Crystal & Space group & Case & Method & Remark & Result \\
\hline
cleavage of adsorbed CH$_3$NC(CH$_3$)(O)NCH$_3$ into a surface-bound N,N'-dimethylacetamidinate ligand and one oxygen adatom on Ru(0001) & - & Me-amd: N,N'-dimethylacetamidinate & optB88-vdW//rev-vdW-DF2 & not checked against measurements & surface reaction energy ΔE, each adsorbate in its own cell -1.28 eV \\
amorphous Si$_3$N$_4$ with areal densities of 4.3 × 10¹⁴ NH$_2$/cm² and 4.3 × 10¹⁴ NH/cm² & - & surface N atom (bonded to 2 H and Si, and to In of the adsorbate; donating an H bond to N; 0.1 Å above the adsorbate-free surface's top heavy atom) beside reacted InMe3 (split into C2H6In (on N) and CH3 (on Si)), coverage 0.86 per nm² & HSE06 ΔSCF on r²SCAN+rVV10 geometries & its lab check passed, but had no case like this; one small patch, and a learned potential made the glass; the surface is metastable, as it has a lower form; other products may be lower & binding energy E$_b$ of the nitrogen 1s level with respect to the vacuum level of the surface without adsorbates (calibrated to one measured line) 403.70 eV; E$_B$(N 1s) − E$_B$(substrate N 1s) 2.62 eV \\
O_i in an m-HfO$_2$(001) stack with TaN(001) electrodes on both sides & - & 2.0 Å from the electrode's outer plane at interface 2, 7.5×10¹³ per cm² & PBEsol & one site in one model; not checked against measurements & ΔE$_f$ at the gate-electrode Fermi level, O$_2$ molecules as reference -5.74 eV \\
methylated amorphous SiO2 (a model of SiOCH), with 2.8 Si-CH3 and 1.4 OH per nm², carrying the product of O-H* + Ru(PhEt)(Et-chd) → O-Ru(PhEt)(Et-chd·H)* & - & reaction Ru(PhEt)(Et-chd·H)* + H2 → RuH(PhEt)(Et-chd·H)* + H* (with that H on an atom that held the fragment), 1.45 nm² cell & HSE06-D3(BJ)//r²SCAN+rVV10 & not checked against measurements; a product has no bond to the surface, and might desorb; one patch of a glass that a learned potential made; other bonds change too; the slab may have a lower form & reaction energy to the adsorbed products, relative to the separated reactants -0.81 eV \\
bare WC(0001), ending in W & - & reaction Ru(EtCp)2 → C14H17Ru* + H* (by C-H scission; Ru(EtCp)2 = bis(ethylcyclopentadienyl)ruthenium) at a full inhibitor layer of aniline (bound by aniline → C6H6N* + ½ H2; 3.4 per nm²), 0.88 nm² cell & optB88-vdW//r²SCAN+rVV10 & not checked against measurements; an unconfirmed saddle; other bonds change too & apparent barrier (transition state vs. separated reactants) 0.54 eV; shift of the transition-state energy by the inhibitor, inhibited less uninhibited surface, each at its best site 2.93 eV \\
Ta(CH3OH)(CH3O)(NH2) adsorbed on N-terminated ε-TaN(10-11) & - & - & RPBE//rev-vdW-DF2 & the same calculation in rev-vdW-DF2 missed its lab check & formation energy w.r.t. Ta(s) + CH$_4$(g) + H$_2$O(g) + NH$_3$(g) + H$_2$(g) 0.03 eV \\
a single Ru adatom on one layer of pseudomorphic W on Mo(110) & - & - & RPBE & the same calculation in r2SCAN+rVV10 missed its lab check on metal adatoms; the added element's arrangement is assumed & adsorption energy referenced to the isolated gas-phase atom (negative if bound) -6.173 eV \\
Al3 Os2 & I4/mmm, No. 139 & $\mathrm{Cl_{i}}$ & RPBE + defect scattering theory & not checked against measurements & Δρ$_0$,avg/c in the dilute limit 70.2 μΩ cm per at.% \\
amorphous oxide with a metal composition of In:Ga:Zn = 1:1:4 & - & O vacancy (charge +1; the missing O was bonded to 4 Zn; nearest metals Zn at 1.9 Å, Zn at 2.1 Å, Zn at 2.3 Å, Zn at 3.1 Å and In at 3.5 Å) & r²SCAN & not checked against measurements; a learned potential made the glass; this form is never the stable one in HSE06 & standard deviation σ of the entire In, Ga and H hyperfine pattern in ESR 7.1 mT; second-moment width √M$_2$ of the full In, Ga and H ESR hyperfine envelope omitting the nucleus with the largest share of M$_2$ 2.8 mT; participation ratio (PR) of the spin density as a fraction of a roughly 160-atom cell 0.067 \\
polar o-Hf$_{0.5}$Zr$_{0.5}$O$_2$ with 6.25% of the cations replaced by Ti & - & (111) film at +1% biaxial strain, one quasi-random Hf15Zr15Ti2O64 cell, uniform polarization reversal with the polar and spacer layers swapping roles & r²SCAN & not checked against measurements; another path to the same state is lower & ferroelectric switching barrier 39.9 meV per formula unit \\
monoclinic ZrO2 & P21/c & interstitial Ti & DD-RSH-CAM & a lower state may be missing; less sure for a partly filled d or f shell; this method missed its lab check & transition level (3+/4+) above E$_v$ 3.15 eV; transition level (3+/4+) below E$_c$ 3.14 eV; triple donor level (2+/3+) above E$_v$ 4.01 eV; triple donor level (2+/3+) below E$_c$ 2.27 eV; double donor level (1+/2+) above E$_v$ 4.85 eV; double donor level (1+/2+) below E$_c$ 1.44 eV \\
Al segregated at the Σ3 (112)[1$\bar{1}$0] symmetric tilt grain boundary in fcc Ir & - & substituting for Ir 3.7 Å from the boundary plane, one solute atom per 0.72 nm² & r²SCAN & this method missed its lab check & E$_{seg}$ relative to a substitutional site in bulk Ir (negative if bound) -0.06 eV \\
chlorinated m-HfO$_2$($\bar{1}$11) with 9.2 Cl/nm² & - & reaction Hf(OCH3)* + Cl* + CH3OH(g) → Hf(OCH3)2* + HCl(g) at a top Hf atom (originally bonded to 4 O and 3 Cl), 1.31 nm² cell & RPBE//r²SCAN+rVV10 & not checked against measurements; includes the strain of a crowded layer; may include a rearrangement of the surface & reaction energy of the ligand's uptake -0.05 eV \\
Si(100)-(2×1), with one F on each dimer atom & - & etch step (*O)2(*SiF)SiF + HF(g) → (*O)2SiF2 + *SiHF (HF breaking the Si-Si dimer bond; O inserted in two of its back bonds), 1.18 nm² cell & HSE06-D3(BJ)//r²SCAN+rVV10 with a CCSD(T) cluster correction & r2SCAN+rVV10 missed its lab check on barriers & E(TS) − E(adsorbed reactants) 1.96 eV; E(TS) − E(separated reactants) 1.73 eV; reverse activation barrier 3.80 eV; overall reaction barrier, taken as the greatest climb from any state to one after it 1.96 eV \\
the reaction WF* + H* → W* + HF* on Si-terminated tetragonal WSi2(112) & - & - & r²SCAN+rVV10//rev-vdW-DF2 & the same calculation in rev-vdW-DF2 missed its lab check; a much lower path may exist & activation energy relative to the separately adsorbed reactants 3.41 eV \\
gaseous HOF & - & name: hypofluorous acid & PBE0-D3(BJ)//ωB97X-D3(BJ) & not checked against measurements & IP_vert 12.79 eV; adiabatic ionization potential 12.41 eV; EA_ad (anion is a loosely bound fragment complex) 2.81 eV; anion vertical detachment energy (anion consists of loosely bound fragments) 4.61 eV \\